DFT results

Si–Si bond rupture in aqueous medium with HF2⁻ as the etching species (silicon represented by the cluster SiF3–SiH3), 1 M etchant, 3 more waters treated explicitly, associative channel; r2SCAN-D4/SMD//B3LYP-D4 (remark: this method missed its lab check; in ωB97M-V/SMD it lies below a neighboring minimum, so is no barrier from that side); Gibbs energy of activation Δ‡G for TS1 measured from the isolated reactants (formation of the Si-F bond, 25 °C): 15.4 kJ mol⁻¹
Si–N bond-breaking reaction between NH3 and Si(NH2)2F-NHSiH3 (silicon nitride in the cluster approximation) under aqueous conditions, 1 M etchant, 3 more waters treated explicitly, associative channel; r2SCAN-D4/SMD//B3LYP-D4 (remark: this method missed its lab check; the vibrations don't confirm a saddle); first transition-state free energy with respect to infinitely separated reactants (silicon–oxygen bond formation and hydrogen transfer, 25 °C): 44.9 kJ mol⁻¹
neutral hydrolysis of the Ge–H bond of SiGe in aqueous media (cluster model: Ge(SiH3)(OH)2–H), associative pathway in pure water, 3 extra explicit H2O; ωB97M-V/SMD//B3LYP-D4 (remark: this method missed its lab check; in ωB97M-V/SMD it lies below a neighboring minimum, so is no barrier from that side); G_rel of the 1st TS (Ge–O formation with 2-fold H transfer, 25 °C, separated reactants as reference): 95.4 kJ mol⁻¹
aqueous cleavage of the Ge-O bond of GeH2(GeH3)-OH (a cluster model of germanium) by F⁻, 1 M etchant, 3 more waters treated explicitly, associative channel; ωB97M-V/C-PCM//B3LYP-D4 (remark: this method missed its lab check; no saddle was found, so a constrained structure stands in for it); Gibbs energy of activation Δ‡G for TS1 measured from the isolated reactants (formation of the Ge-F bond, 25 °C): 59.3 kJ mol⁻¹; free energy of the second transition state (Ge–O bond breaking) relative to the isolated reactants at 25 °C: 83.6 kJ mol⁻¹
the aqueous cleavage of the Si-Br bond of SiH2(SiH3)-Br (a cluster model of silicon after a halogen's etch) by acid hydrolysis with H3O⁺, 3 further explicit waters, etchant at 1 mol/L, associative path; DLPNO-CCSD(T)/CBS//B3LYP-D4 plus ωB97M-V/SMD solvation (remark: this method missed its lab check; no saddle was found, so a constrained structure stands in for it; probably too high, as the hydronium must stay beside the bond); Gibbs energy of activation Δ‡G for TS1 measured from the isolated reactants (formation of the Si-O bond, 25 °C): 56.9 kJ mol⁻¹
the aqueous cleavage of the Si-Si bond of Si(SiH3)2F-SiH3 (a cluster model of silicon) by water, 3 further explicit waters, in pure water, associative path; LC-ωPBE-D3(BJ)/SMD//B3LYP-D4 (remark: this method missed its lab check; in ωB97M-V/SMD it lies below a neighboring minimum, so is no barrier from that side); G_rel of the 1st TS (Si–O formation with 2-fold H transfer, 25 °C, separated reactants as reference): 68.0 kJ mol⁻¹
hydrolytic cleavage of the silicon–oxygen bond of the SiO2 model compound Si(OSiH3)(OH)2-OSiH3 by H2O in an aqueous medium, associative pathway in pure water, 3 extra explicit H2O; DLPNO-CCSD(T)/CBS//B3LYP-D4 plus ωB97M-V/SMD solvation (remark: this method missed its lab check; in ωB97M-V/SMD it lies below a neighboring minimum, so is no barrier from that side); Gibbs energy of activation Δ‡G for TS1 measured from the isolated reactants (formation of the Si-O bond, 25 °C): 56.2 kJ mol⁻¹; Gibbs free energy change from the isolated reactants to the second transition state (involving 2 H transfers) at 25 °C: 98.8 kJ mol⁻¹; Gibbs free energy of TS3 (H transfer) relative to the separated reactants at 25 °C: 88.4 kJ mol⁻¹; Gibbs free energy of the fourth transition state (Si-O bond cleavage) relative to the separated reactants at 25 °C: 83.4 kJ mol⁻¹
aqueous cleavage of the Ge-H bond of GeH(GeH3)2-H (a cluster model of germanium) by OH⁻ with N(CH3)4⁺, 3 extra explicit H2O, [preassociated etchant] = 1 M, direct route, no adduct; LC-ωPBE-D3(BJ)/SMD//B3LYP-D4 (remark: this method missed its lab check; no saddle was found, so a constrained structure stands in for it); relative Gibbs free energy of TS1 (Ge-O bond making, Ge-H bond breaking, 25 °C, separated reactants = 0): 111.6 kJ mol⁻¹
the aqueous oxidation of the Ge-Ge bond of GeHF2-GeH3 (a cluster model of germanium) by HO2⁻, 3 further explicit waters, etchant at 1 mol/L, multistep oxidation; ωB97M-V/SMD//B3LYP-D4 (remark: this method missed its lab check; no saddle was found, so a constrained structure stands in for it; in ωB97M-V/SMD it lies below a neighboring minimum, so is no barrier from that side); Gibbs energy of activation Δ‡G for TS1 measured from the isolated reactants (formation of the Ge-O bond, 25 °C): 18.7 kJ mol⁻¹
scission of the B–O bond in the borosilicate glass model cluster BF2-OSi(OH)3 by aqueous HF2⁻, 1 M etchant, 3 more waters treated explicitly, associative channel; PBE0-D3(BJ)/SMD//B3LYP-D4 (remark: this method missed its lab check; no saddle was found, so a constrained structure stands in for it); first transition-state free energy with respect to infinitely separated reactants (boron–fluorine bond formation and hydrogen transfer, 25 °C): 5.6 kJ mol⁻¹; ΔG(separated reactants → TS2) for B–O bond cleavage with 2 transfers of H at 25 °C: 43.2 kJ mol⁻¹
aqueous Ga-P scission with OH⁻ as the etching species (Ga(OH)2(H2O)-PH2 cluster for GaP), hydrolysis reaction, 4 additional explicit waters, etchant concentration 1 mol/L; LC-ωPBE-D3(BJ)/SMD//B3LYP-D4 (remark: this method missed its lab check; the vibrations don't confirm a saddle; includes the metal's uptake of water; the metal may hold too few waters); relative Gibbs free energy of TS1 (Ga-O bond making, Ga-P bond breaking, 25 °C, separated reactants = 0): 41.7 kJ mol⁻¹
the aqueous oxidation of the Si-Ge bond of Si(GeH3)2F-GeH3 (a cluster model of SiGe) by peracetic acid, 3 further explicit waters, etchant at 1 mol/L, multistep oxidation; LC-ωPBE-D3(BJ)/SMD//B3LYP-D4 (remark: this method missed its lab check; in ωB97M-V/SMD it lies below a neighboring minimum, so is no barrier from that side); first transition-state free energy with respect to infinitely separated reactants (silicon–oxygen bond formation and hydrogen transfer, 25 °C): 45.8 kJ mol⁻¹
In–O bond-breaking step in the wet etching of In2O3 (modeled by the In(OH)2(H2O)-OIn(OH)2(H2O) cluster) by aqueous HO2⁻ with retention of the etchant's O–O bond, 3 extra explicit H2O, [etchant] = 1 M, incoming ligand coordinates to the metal first; LC-ωPBE-D3(BJ)/SMD//B3LYP-D4 (remark: this method missed its lab check; no saddle was found, so a constrained structure stands in for it; includes the metal's uptake of water; the metal may hold too few waters; forms with a further bridge, which can be much lower, were left out); Gibbs energy of activation Δ‡G for TS1 measured from the isolated reactants (formation of the In-O bond, 25 °C): -50.7 kJ mol⁻¹
the aqueous cleavage of the B-O bond of B(OH)F-OSi(OH)3 (a cluster model of borosilicate glass) by H3PO4, 3 further explicit waters, etchant at 1 mol/L, associative path; LC-ωPBE-D3(BJ)/SMD//B3LYP-D4 (remark: this method missed its lab check; in ωB97M-V/SMD it lies below a neighboring minimum, so is no barrier from that side); G_rel of the 1st TS (B–O formation with 2-fold H transfer, 25 °C, separated reactants as reference): 28.6 kJ mol⁻¹
breaking of the Si-Ge bond in a cluster model of SiGe, SiHF2-GeH3, on reaction with F⁻ in the aqueous phase, 1 M etchant, 3 more waters treated explicitly, associative channel; PBE0-D3(BJ)/SMD//B3LYP-D4 (remark: this method missed its lab check; no saddle was found, so a constrained structure stands in for it; in ωB97M-V/SMD it lies below a neighboring minimum, so is no barrier from that side); Gibbs energy of activation Δ‡G for TS1 measured from the isolated reactants (formation of the Si-F bond, 25 °C): 28.9 kJ mol⁻¹
the aqueous cleavage of the Si-Si bond of Si(OH)3-SiH3 (a cluster model of silicon) by water, 2 further explicit waters, in pure water, associative path; ωB97M-V/SMD//B3LYP-D4 (remark: this method missed its lab check; in ωB97M-V/SMD it lies below a neighboring minimum, so is no barrier from that side); G_rel of the 1st TS (Si–O formation with 2-fold H transfer, 25 °C, separated reactants as reference): 95.1 kJ mol⁻¹; Gibbs free energy change from the isolated reactants to the second transition state (hydrogen transfer) at 25 °C: 91.2 kJ mol⁻¹; relative Gibbs energy of TS4 (hydrogen transfer, 25 °C, separated reactants taken as zero): 85.3 kJ mol⁻¹
splitting of the Ge–Ge bond of the SiGe model cluster Ge(SiH3)2(OH)-GeH3 on reaction with the F⁻ anion under aqueous conditions, with 3 extra water molecules treated explicitly, 1 mol L⁻¹ etchant, direct pathway involving no adduct; ωB97M-V/C-PCM//B3LYP-D4 (remark: this method missed its lab check; no saddle was found, so a constrained structure stands in for it); ΔG(TS1) vs. separated reactants (Ge-F forms, Ge-Ge breaks, 25 °C): 110.2 kJ mol⁻¹
Ge cluster model Ge(GeH3)F2-GeH3 undergoing Ge-Ge oxidation by HO2⁻ in water, 3 additional explicit water molecules, 1 M etchant, stepwise oxidation; ωB97M-V/C-PCM//B3LYP-D4 (remark: this method missed its lab check; no saddle was found, so a constrained structure stands in for it); Gibbs energy of activation Δ‡G for TS1 measured from the isolated reactants (formation of the Ge-O bond, 25 °C): 15.2 kJ mol⁻¹
the aqueous oxidation of the Si-C bond of Si(OH)3-CH3 (a cluster model of a low-k organosilicate) by H2O2, 3 further explicit waters, etchant at 1 mol/L, multistep oxidation; PBE0-D3(BJ)/SMD//B3LYP-D4 (remark: this method missed its lab check; in ωB97M-V/SMD it lies below a neighboring minimum, so is no barrier from that side); G_rel of the 1st TS (Si–O formation with 2-fold H transfer, 25 °C, separated reactants as reference): 94.0 kJ mol⁻¹
aqueous cleavage of the Ge-Si bond of Ge(OSiH3)2(SiH3)-SiH3 (a cluster model of SiGe under its native oxide) by HF, 1 M etchant, 3 more waters treated explicitly, associative channel; ωB97M-V/SMD//B3LYP-D4 (remark: this method missed its lab check; in ωB97M-V/SMD it lies below a neighboring minimum, so is no barrier from that side); G_rel of the 1st TS (Ge–F formation with 2-fold H transfer, 25 °C, separated reactants as reference): 42.4 kJ mol⁻¹
hydrolytic cleavage of the silicon–germanium bond of the SiGe model compound Si(GeH3)3-GeH3 by H2O in an aqueous medium, +3 explicit H2O, pure H2O, direct, no adduct; ωB97M-V/C-PCM//B3LYP-D4 (remark: this method missed its lab check; no saddle was found, so a constrained structure stands in for it); Gibbs free energy of the first transition state (Si–O formation, Si–Ge cleavage and H transfer) relative to the separated reactants at 25 °C: 164.9 kJ mol⁻¹
Si-O hydrolysis by H2O (aqueous, HSQ cluster model SiH3-OSiH3), associative pathway in pure water, 3 extra explicit H2O; ωB97M-V/SMD//B3LYP-D4 (remark: this method missed its lab check; in ωB97M-V/SMD it lies below a neighboring minimum, so is no barrier from that side); G_rel of the 1st TS (Si–O formation with 2-fold H transfer, 25 °C, separated reactants as reference): 88.0 kJ mol⁻¹; ΔG(separated reactants → TS2) for Si–O bond cleavage with 2 transfers of H at 25 °C: 87.2 kJ mol⁻¹
the aqueous cleavage of the Si-H bond of SiF3-H by HF2⁻, 3 further explicit waters, etchant at 1 mol/L, associative path; LC-ωPBE-D3(BJ)/SMD//B3LYP-D4 (remark: this method missed its lab check; no saddle was found, so a constrained structure stands in for it; in ωB97M-V/SMD it lies below a neighboring minimum, so is no barrier from that side); Gibbs energy of activation Δ‡G for TS1 measured from the isolated reactants (formation of the Si-F bond, 25 °C): 30.7 kJ mol⁻¹
reaction of the silicon oxynitride model cluster SiF3-OSi(NH2)3 with aqueous F⁻ to break the Si–O bond, 1 M etchant, 3 more waters treated explicitly, associative channel; PBE0-D3(BJ)/SMD//B3LYP-D4 (remark: this method missed its lab check; no saddle was found, so a constrained structure stands in for it; in ωB97M-V/SMD it lies below a neighboring minimum, so is no barrier from that side); Gibbs energy of activation Δ‡G for TS1 measured from the isolated reactants (formation of the Si-F bond, 25 °C): 31.6 kJ mol⁻¹